Computed values

amorphous oxide of In and Zn in the atomic ratio 1:1, In atom (neighbours O at 2.10, 2.12, 2.13, 2.31 and 2.41 Å; H at 1.82 Å; nearest metal Zn at 3.11 Å; 1.82 Å from the defect) at interstitial H (charge -1; as H on metal; nearest metals In at 1.8 Å, In at 2.0 Å, In at 2.9 Å, In at 2.9 Å and In at 3.0 Å); r²SCAN ΔSCF (remark: not checked against measurements; a learned potential made the glass; usually not the lowest form at this charge; without the cell's charged background, about 0.2 eV higher per unit of positive charge); In 3d core-level binding energy shift relative to the In average in the defect-free film -0.40 eV
low-density a-InGaZnO₄ (ρ = 5.24 g/cm³), In atom (with a share of the trapped electrons; neighbours O at 2.27, 2.41 and 2.46 Å; nearest metal Ga at 3.30 Å; 2.51 Å from the defect) at interstitial H (charge -1; as a hydroxyl; nearest metals Zn at 2.5 Å, In at 2.5 Å, In at 2.6 Å, Zn at 2.6 Å and In at 3.6 Å); LAK ΔSCF on r²SCAN geometries (remark: not checked against measurements; a learned potential made the glass; metals trap two of the electrons, and in HSE06 such forms are almost never as stable as charge +1; includes a lasting rearrangement of the glass; without the cell's charged background, about 0.2 eV higher per unit of positive charge); In 3d core-level binding energy shift relative to the In average in the defect-free film -0.17 eV
amorphous 5:1:6 indium-gallium-zinc oxide, In atom (with a share of the trapped electrons; neighbours O at 2.08, 2.16 and 2.19 Å; H at 2.24 Å; nearest metal Zn at 2.56 Å; 1.97 Å from the defect) at an O vacancy holding one H (charge -1; as H on metal; the missing O was bonded to 2 In and 2 Zn; nearest metals Zn at 1.8 Å, In at 2.0 Å, Zn at 2.3 Å, In at 2.7 Å and In at 3.7 Å); r²SCAN ΔSCF (remark: not checked against measurements; a learned potential made the glass; it may ionize in a larger cell; metals trap two of the electrons, and in HSE06 such forms are almost never as stable as charge +1; without the cell's charged background, about 0.2 eV higher per unit of positive charge); In 3d core-level binding energy shift relative to the In average in the defect-free film -0.71 eV
amorphous oxide of In and Zn in the atomic ratio 1:2, In atom (with a share of the trapped electrons; neighbours O at 2.09, 2.30 and 2.31 Å; nearest metal Zn at 2.66 Å; 1.48 Å from the defect) at an O vacancy (charge 0; the missing O was bonded to 2 In and 2 Zn; nearest metals In at 1.5 Å, Zn at 1.9 Å, In at 2.6 Å, Zn at 3.0 Å and Zn at 3.0 Å); r²SCAN ΔSCF (remark: not checked against measurements; a learned potential made the glass); In 3d core-level binding energy shift relative to the In average in the defect-free film 0.15 eV
amorphous 1:3:2 indium-gallium-zinc oxide, In atom (with a share of the trapped electrons; neighbours O at 2.08, 2.16, 2.24 and 2.35 Å; nearest metal Ga at 2.70 Å; 2.13 Å from the defect) at an O vacancy holding one H (charge -1; as H on metal; the missing O was bonded to 3 Ga; nearest metals Ga at 1.4 Å, In at 2.1 Å, Zn at 2.4 Å, Ga at 3.3 Å and Ga at 3.4 Å); HSE06 ΔSCF on r²SCAN geometries (remark: not checked against measurements; a learned potential made the glass; metals trap two of the electrons, and in HSE06 such forms are almost never as stable as charge +1; without the cell's charged background, about 0.2 eV higher per unit of positive charge); In 3d core-level binding energy shift relative to the In average in the defect-free film -0.26 eV
a-HfO₂ on a-InGa₃Zn₂O₈, In atom (bonded to 5 O at 2.06 to 2.22 Å; 2.2 Å from the defect's centre; 1.0 Å into the amorphous InGa3Zn2O8 from the interface) at an O vacancy (charge +2; 2.5 Å into the amorphous InGa3Zn2O8 from the interface) in a stack; r²SCAN ΔSCF on HSE06 geometries (remark: atoms' shifts narrowly missed their lab check; one small model of the interface; includes a wider rearrangement of the stack); In 3d core-level shift with respect to the mean binding energy in the interior of a-InGa₃Zn₂O₈ without the defect 0.49 eV
bixbyite In₂O₃, carbon-on-oxygen substitution complexed with a missing oxygen atom, charge 0, atom: In with 4 O at 2.09 to 2.31 Å and 1 C at 2.12 Å, 2.1 Å from the defect; HSE06 ΔSCF on r²SCAN geometries (remark: such values missed their lab check, which had only other elements); In 3d core-level shift relative to the same site in the perfect crystal -0.41 eV; In 3d XPS chemical shift vs. the mean of all indium sites in the defect-free crystal -0.40 eV
amorphous 10:1:1 indium-gallium-zinc oxide, In atom (neighbours O at 2.10, 2.13, 2.21, 2.23, 2.24 and 2.27 Å; nearest metal In at 3.19 Å), sample 4, generated by quenching, no defect introduced; r²SCAN ΔSCF (remark: not checked against measurements; a learned potential made the glass); In 3d core-level binding energy shift relative to the In average in the defect-free film -0.13 eV
amorphous 4:1:1 indium-gallium-zinc oxide, In atom (neighbours O at 2.14, 2.18, 2.18, 2.24 and 2.36 Å; H at 1.89 Å; nearest metal Zn at 3.14 Å; 1.89 Å from the defect) at interstitial H (charge -1; as H on metal; nearest metals In at 1.9 Å, Zn at 2.0 Å, In at 2.0 Å, Ga at 3.2 Å and In at 3.5 Å); HSE06 ΔSCF on r²SCAN geometries (remark: not checked against measurements; a learned potential made the glass; usually not the lowest form at this charge; without the cell's charged background, about 0.2 eV higher per unit of positive charge); In 3d core-level binding energy shift relative to the In average in the defect-free film -0.18 eV
amorphous 3:1:1 indium-gallium-zinc oxide, In atom (with a share of the trapped electrons; neighbours O at 2.24, 2.31, 2.34, 2.36 and 2.47 Å; nearest metal Zn at 3.04 Å; 3.02 Å from the defect) at interstitial H (charge -1; as a hydroxyl; nearest metals In at 2.7 Å, In at 2.7 Å, In at 3.0 Å, In at 3.3 Å and In at 3.5 Å); r²SCAN ΔSCF (remark: not checked against measurements; a learned potential made the glass; it may ionize in a larger cell; metals trap two of the electrons, and in HSE06 such forms are almost never as stable as charge +1; without the cell's charged background, about 0.2 eV higher per unit of positive charge); In 3d core-level binding energy shift relative to the In average in the defect-free film -0.99 eV
a-SiO₂/a-InGaZnO₄ stack (model 2), In atom (bonded to 6 O at 2.07 to 2.29 Å; 2.6 Å into the amorphous InGaZnO4 from the interface) in a stack; r²SCAN ΔSCF on HSE06 geometries (remark: atoms' shifts narrowly missed their lab check; one small model of the interface); indium 3d binding energy minus its average over the interior of the amorphous InGaZnO₄ layer 0.03 eV
amorphous 1:2:1 indium-gallium-zinc oxide, In atom (neighbours O at 2.01, 2.18, 2.25, 2.49 and 2.58 Å; H at 1.82 Å; nearest metal In at 3.04 Å; 1.82 Å from the defect) at an O vacancy holding two H (charge 0; as two H on metals; the missing O was bonded to 3 In; nearest metals In at 2.1 Å, In at 2.1 Å, In at 2.1 Å, Ga at 3.2 Å and Zn at 3.7 Å); r²SCAN ΔSCF (remark: not checked against measurements; a learned potential made the glass); In 3d core-level binding energy shift relative to the In average in the defect-free film 0.34 eV